Simulation summary

Task: estimate the r2SCAN result for the samarium tin sulfide Sm2SnS5 (space group Pbam, #55).
Answer: static relative permittivity 21

Task: estimate the HSE06 + SOC result for conduction-band electrons in indium sesquitelluride (space group Cc, #9).
Answer: maximum power factor per unit relaxation time (PF/τ) at 300 K 14 ×10¹⁰ W/(m K² s), maximum power factor per unit relaxation time (PF/τ) at 600 K 36 ×10¹⁰ W/(m K² s) and maximum power factor per unit relaxation time (PF/τ) at 900 K 55 ×10¹⁰ W/(m K² s)

Q: What does HSE06 + SOC give for holes in half-Heusler YPdSb (space group F-43m)?
A: The thermopower at 900 K for a doping level of 1e+18 cm⁻³ is 42 uV/K, the thermopower at 900 K for a doping level of 1e+19 cm⁻³ is 126 uV/K and the thermopower at 900 K for a doping level of 1e+20 cm⁻³ is 147 uV/K.

Task: estimate the r2SCAN result for the yttrium nickel antimonide YNiSb (space group F-43m, #216).
Answer: largest thickness-shear coupling k² 1.6 %, highest e31,f under substrate clamping 0.48 C/m² and maximum piezoelectric energy-harvesting figure of merit (FOM) 1.3 GPa

Q: What does r2SCAN+rVV10 give for Ca4P2Te (space group Fd-3m, #227)?
A: The vibrational Helmholtz energy A_vib at 50 K is 32 meV atom⁻¹, the vibrational Helmholtz energy A_vib at 100 K is 28 meV atom⁻¹, the vibrational Helmholtz energy A_vib at 200 K is 9 meV atom⁻¹, the vibrational Helmholtz energy A_vib at 298 K is -21 meV atom⁻¹, the vibrational Helmholtz energy A_vib at 600 K is -155 meV atom⁻¹ and the vibrational Helmholtz energy A_vib at 1000 K is -392 meV atom⁻¹.

Q: What does r2SCAN give for MgTe2O5 (space group Pbcn, #60)?
A: The mean force-constant self-term for Mg is 141 N/m, the mean force-constant self-term for Te is 457 N/m and the mean force-constant self-term for O is 205 N/m.

Q: What does r2SCAN give for CaPt3O6 (space group Cmmm)?
A: The average phonon frequency of the Ca atoms is 230 cm-1, the average phonon frequency of the Pt atoms is 185 cm-1 and the average phonon frequency of the O atoms is 515 cm-1.

Task: estimate the r2SCAN + SOC result for free holes in Y2TeS2 (space group Immm, #71).
Answer: thermopower at 900 K for a doping level of 1e+18 cm⁻³ 750 uV/K, thermopower at 900 K for a doping level of 1e+19 cm⁻³ 552 uV/K, thermopower at 900 K for a doping level of 1e+20 cm⁻³ 356 uV/K and thermopower at 900 K for a doping level of 1e+21 cm⁻³ 174 uV/K

Task: estimate the r2SCAN result for BaAlGeH (space group P3m1) (remark: signs depend on the cell's orientation).
Answer: frequency-doubling coefficient d33 277 pm/V, frequency-doubling coefficient d31 55.5 pm/V and frequency-doubling coefficient d22 17.1 pm/V

Task: estimate the r2SCAN+U result for CuCoTeO6 (space group Pc, #7) (remark: without LO-TO splitting).
Answer: highest phonon wavenumber at q = 0 (without LO–TO splitting) 759 cm-1

Q: What does PBEsol + SOC give for intermetallic Ba2Ga7Sn (space group P-4m2, #115)?
A: The superconducting gap parameter Δ is 0.033 meV, the λL is 46 nm, the superconducting coherence length is 4200 nm, the phonon-enhanced Sommerfeld coefficient is 8.8 mJ/(K² mol of formula units), the density of states at the Fermi level for both spins is 0.27 per eV per atom and the Drude plasma energy is 5.1 eV.

Q: What does r2SCAN give for monazite neodymium(III) phosphate?
A: The minimum P–O interatomic distance is 1.53 angstrom and the minimum Nd–O interatomic distance is 2.44 angstrom.

Task: estimate the r2SCAN + SOC result for conduction-band electrons in cesium mercury tin sulfide Cs2Hg3Sn2S8 (space group P-1, #2).
Answer: maximum power factor per unit relaxation time (PF/τ) at 300 K 2.5 ×10¹⁰ W/(m K² s), maximum power factor per unit relaxation time (PF/τ) at 600 K 6.6 ×10¹⁰ W/(m K² s) and maximum power factor per unit relaxation time (PF/τ) at 900 K 12 ×10¹⁰ W/(m K² s)

Task: estimate the HSE06 + SOC result for Sr4N2S (space group Cmcm, #63).
Answer: intrinsic electrical conductivity in the a direction divided by the relaxation time at 900 K 0.0020 ×10¹⁸ per Ω m s, b-axis electrical conductivity per relaxation time σ/τ of the undoped material at 900 K 0.0017 ×10¹⁸ per Ω m s and c-axis electrical conductivity per relaxation time σ/τ of the undoped material at 900 K 0.0018 ×10¹⁸ per Ω m s

Task: estimate the r2SCAN+rVV10 result for HgGa4As4Se (space group R3m) (at 600 K).
Answer: median group velocity of heat-carrying phonons along the direction of highest thermal conductivity 1.6 km/s and median heat-carrier lifetime in the most thermally conductive direction 4.2 ps

Q: What does HSE06 + SOC give for AgGaTeS (space group Cc, #9)?
A: The carrier concentration n = p in the undoped material at 900 K is 1.2e+15 cm^-3.

Task: estimate the r2SCAN result for the lutetium scandium oxide Lu3ScO6 (space group R-3, #148) (temp. 600 K).
Answer: upper cut-off frequency enclosing 50% of the integrated spectral thermal conductivity κ(ω) 55 cm-1 and upper cut-off frequency enclosing 90% of the integrated spectral thermal conductivity κ(ω) 104 cm-1

Task: estimate the PBEsol + SOC result for BaZn2Sn2 (space group P4/nmm).
Answer: λe-ph 0.43, proportion of the total e-ph coupling strength λ carried by the three lowest-lying branches 25 %, superconducting critical temperature Tc 0.23 K, superconducting critical temperature Tc (anisotropic calculation) 0.32 K, superconducting transition temperature from the McMillan formula 0.29 K and Allen–Dynes Tc 0.29 K

Task: estimate the PBEsol on HSE06 bands result for free holes in beta-gallium sesquioxide (space group C2/m, #12) (remark: Along at least one direction, the mobility isn't converged; At their thermal speed the carriers would travel less than 0.5 nm between collisions, so transport in bands, which the calculation assumes, doesn't hold).
Answer: drift mobility at 300 K 2.2 cm2/V·s, weighted mobility (T = 300 K) 52 cm2/V·s, diffusion constant at 300 K 0.057 cm²/s, τm(300 K) 5.7 fs, conductivity effective mass m*c at T = 300 K 4.7 mₑ and DOS effective mass including valley degeneracy at 300 K 8.3 mₑ

Q: What does HSE06 + SOC give for the magnesium hafnium titanium nitride Mg3HfTi2N6 (space group C2/m, #12)?
A: The undoped electrical conductivity over relaxation time at 900 K is 0.00099 ×10¹⁸ per Ω m s.

Q: What does r2SCAN give for lanthanum sulfofluoride (space group P63/mmc, #194) (temp. 600 K)?
A: The κL,a is 2.3 W/(m K), the b-direction phonon thermal conductivity kph is 2.3 W/(m K) and the κL along c is 1.7 W/(m K).

Q: What does r2SCAN give for Lu3TaO7 (space group C2221)?
A: The largest linear electro-optic coefficient is 0.77 pm/V, the max. electro-optic FOM (n³r) is 6.74 pm/V and the largest electro-optic n³r normalised to the permittivity along the field is 0.32 pm/V.

Task: estimate the r2SCAN+U result for nickel(II) molybdate (space group Cmcm, #63) (temp. 300 K).
Answer: grain-interior phonon thermal conductivity parallel to a at 100 nm grain size 6.8 W/(m K), intragranular κ_lat along the b axis (grain size 100 nm) 5.6 W/(m K) and intragrain lattice thermal conductivity along c for a grain size of 100 nm 5.8 W/(m K)

Q: What does r2SCAN + SOC give for holes in BaRh2Si9 (space group C2/c) (remark: The undoped crystal's own electrons and holes change the coefficient by 10 μV/K or more up to 10¹⁹ per cm³ at 300 K, up to 10²⁰ at 600 K and up to 10²⁰ at 900 K, and the second set's often at heavier doping and lower temperature too. Those values hang on the gap, and on giving electrons and holes the same relaxation time. HSE06 gives these bands a gap of 0.33 eV)?
A: The thermopower at 900 K for a doping level of 1e+18 cm⁻³ is 64 uV/K, the thermopower at 900 K for a doping level of 1e+19 cm⁻³ is 74 uV/K, the thermopower at 900 K for a doping level of 1e+20 cm⁻³ is 153 uV/K and the thermopower at 900 K for a doping level of 1e+21 cm⁻³ is 129 uV/K.